Within DFT (r2SCAN), the (100) surface of SrFeO2Cl (space group C2/m) (9.5 Å film) (remark: not the ground state) is found to have an electron affinity χ of 4.82 eV.

The (100) surface of SrGaAlSe4 (space group P4/nbm) (3.8 Å film) was studied in DFT (r2SCAN), where its electron affinity χ equals 3.11 eV.

A sheet of TiSn4Se10 (space group C2/m) (2 layers) was studied in DFT (r2SCAN), where its electron affinity χ equals 5.69 eV.

Within MS-B86bl, the (110) surface of monoclinic In5S7 (space group C2/m) (film thickness 7.2 Å) is found to have an electron affinity χ of 4.72 eV.

The (001) surface of monoclinic CuSnSbSe3 (space group P21/m) (film thickness 8.7 Å) was studied in hybrid DFT (HSE06), where its electron affinity χ equals 3.88 eV.

The (100) surface of orthorhombic BaMgS2 (space group Pnma) (film thickness 14.3 Å) was studied in DFT-PBEsol, where its electron affinity χ equals 4.03 eV.

Within hybrid DFT (HSE06), the (100) surface of tetragonal RaPo3 (space group P4/mbm) (film thickness 8.2 Å) is found to have an electron affinity χ of 4.00 eV.

The (001) surface of tetragonal CdAs2 (space group P41212) (film thickness 10.3 Å) was studied in HISS, where its electron affinity χ equals 3.16 eV.

Within DFT (r2SCAN), the (11-20) surface of rhombohedral SrSn2As2 (space group R-3m) (film thickness 8.4 Å) is found to have an electron affinity χ of 3.58 eV.

Within DFT (r2SCAN), the (11-20) surface of rhombohedral MgAgCl3 (space group R-3) (film thickness 6.5 Å) is found to have an electron affinity χ of 3.58 eV.

Within DFT-PBEsol, the (11-20) surface of Mg2SeTe (space group P3m1) (13.2 Å film) is found to have an electron affinity χ of 3.57 eV.

The (010) surface of orthorhombic In2AlSb3 (space group Imm2) (film thickness 6.8 Å) was studied in DFT (r2SCAN), where its electron affinity χ equals 4.41 eV.

Within hybrid DFT (HSE06), the (110) surface of Cs3H2F (space group I4/mmm) (12.2 Å film) is found to have an electron affinity χ of 0.59 eV.

Within r²SCAN+SOC, the (100) surface of tetragonal Sr2Ti2Bi2OF2 (space group I4/mmm) (film thickness 4.1 Å) is found to have an electron affinity χ of 3.21 eV.

A sheet of InGeTe3 (space group R-3) (1 layer) was studied in r²SCAN+D3(BJ), where its electron affinity χ equals 4.23 eV.

The (010) surface of orthorhombic RbI3 (space group Pnma) (film thickness 13.1 Å) was studied in DFT-PBEsol, where its electron affinity χ equals 3.95 eV.

The (010) surface of orthorhombic BaSrCdPBi (space group Cmc21) (film thickness 17.0 Å) was studied in DFT (r2SCAN), where its electron affinity χ equals 2.14 eV.

Within HSE06+D3, a sheet of Zr2Sn2S7Se (space group Pm) (1 layer) is found to have an electron affinity χ of 5.99 eV.

Within TASK, a (100)-cut slab of Ba2OHI (approximately 12 Å thick, indexed in the ordered unit cell, with Pb on the outermost Ba sites) is found to have an electron affinity χ of 0.80 eV.

A (110)-cut slab of ScCuSe2 (approximately 11 Å thick, indexed in the ordered unit cell, with S on the outermost Se sites) was studied in DFT (LDA), where its electron affinity χ equals 4.37 eV.

Within BEEF-vdW, the (10-11) surface of trigonal CaMg2P2O8 (space group P-3) (film thickness 11.5 Å) is found to have an electron affinity χ of 2.53 eV.

Within hybrid DFT (HSE06), the (100) surface of In4S3Se3 (space group C2) (4.9 Å film) is found to have an electron affinity χ of 5.06 eV.

A sheet of ZrSnS3Se (space group Pmn21) (3 layers) was studied in r²SCAN+D3(BJ) (remark: doubtful), where its electron affinity χ equals 6.17 eV.

Within hybrid DFT (HSE06), the (100) surface of HfPTe (space group Immm) (10.8 Å film) is found to have an electron affinity χ of 4.38 eV.

A sheet of Li2RuBr6 (space group P-31m) (1 layer) was studied in HSE06+D3(BJ) (remark: doubtful: the cells may be in different spin or electronic states, so their differences needn't come from the stated change), where its electron affinity χ equals 5.98 eV.

Within WC, the (100) surface of HfO2 (space group P42/nmc) (8.9 Å film) is found to have an electron affinity χ of 1.83 eV. Experiment gives HfO2 (phase not stated) an electron affinity of 2.7 eV.

Within r²SCAN-L, the (010) surface of monoclinic GaAl2P2Sb (space group Cm) (film thickness 8.0 Å) is found to have an electron affinity χ of 4.08 eV.

The (11-20) surface of CrAlF6 (space group R-3) (12.4 Å film) was studied in DFT-PBEsol, where its electron affinity χ equals 6.47 eV.

Within HSEsol, the (110) surface of cubic Ba2TbSbO6 (space group Fm-3m) (film thickness 6.0 Å) is found to have an electron affinity χ of 2.70 eV.

The (110) surface of HfZrO4 (space group I41/amd) (3.6 Å film) was studied in DFT (r2SCAN), where its electron affinity χ equals 2.13 eV.

The (100) surface of orthorhombic ordered Mg0.5Zn0.5Se (space group Pmn21) (film thickness 6.1 Å) was studied in hybrid DFT (HSE06), where its electron affinity χ equals 3.17 eV.

Within PBEsol+D3(BJ), a free-standing 2D crystal of monoclinic GaAlSe3 (space group C2/m) (number of layers: 1) is found to have an electron affinity χ of 4.40 eV.